Simulation summary

formula & space group & case & method & remark & energy of formation [eV] \\
\hline
RhPt2 & I4/mmm & neutral H interstitial, 27-atom cell, Pt-rich & r²SCAN & - & 0.71 \\
triclinic Ba5Sr4Ca4 & P-1 & neutral Ba interstitial (Ba_i), 26-atom cell, from the pure elements & r²SCAN & doubtful: the cells may differ in a second way, such as a distortion that only some of them made, so their differences needn't come from the stated change & 0.59 \\
trigonal NbMoCu2Al8 & P312 & neutral Cu vacancy (V_Cu) (next to 9 Al and 3 Mo), 36-atom cell, from the pure elements & PBEsol & - & 1.48 \\
rhombohedral Ca3La2 & R-3m & neutral La vacancy (V_La), 35-atom cell, Ca-rich & r²SCAN & - & 1.84 \\
orthorhombic LiMnO2 & Fddd & neutral O vacancy (V_O), 32-atom cell, from the pure elements & PBEsol & - & 4.12 \\
rhombohedral Y6UO12 & R-3 & neutral Y interstitial (Y_i), 38-atom cell, from the pure elements & PBEsol & - & 0.89 \\
tetragonal MoSn5 & I4/mcm & neutral Sn-on-Mo antisite (Sn_Mo), 24-atom cell, Mo-rich & HSE06 & doubtful: it includes the strain energy of another functional's geometry & 2.84 \\
rhombohedral ordered Cd0.875Hg0.125S0.875Se0.125 & R3m & neutral S vacancy (V_S) (site 1 of 7), 48-atom cell, from the pure elements & PET-MAD-S 1.6 (machine-learned potential) & - & 3.06 \\